Computed values

| formula | symmetry | system | method | remark | smallest-magnitude principal component of A(²⁷Al) [MHz] | intermediate-magnitude principal component of A(²⁷Al) [MHz] | largest-magnitude principal component of A(²⁷Al) [MHz] |
|---|---|---|---|---|---|---|---|
| wurtzite AlN | P6_3mc | nearest-neighbor S_N–C_N pair, charge +1, spin 1/2, about Cs symmetry, nucleus: Al with 3 N at 1.88 to 1.90 Å and 1 C at 1.94 Å, 1.94 Å from the atom with the most spin, mean of 2 alike | HSE | the isotropic part lacks core polarization | -26.1 | -27.2 | -27.7 |
| theta-Al2O3 | - | nearest-neighbor N_O–F_O pair, charge +1, spin 1/2, on the O site with 3 Al at a mean 1.83 Å and the O site with 3 Al at a mean 1.79 Å, about C1 symmetry, nucleus: Al with 4 O at 1.86 to 1.99 Å and 1 N at 1.88 Å, 1.88 Å from the atom with the most spin | HSE | the isotropic part lacks core polarization | -32.2 | -33.3 | -34.8 |